Simulation summary

## monoclinic ordered CdAl<sub>0.5</sub>Ga<sub>0.5</sub>AsS [Pm, No. 6]
AM05 results
remark: doubtful: it includes the strain energy of another functional's geometry
energy of mixing from CdGaAsS and CdAlAsS in the R3m structure: 0.999 meV/atom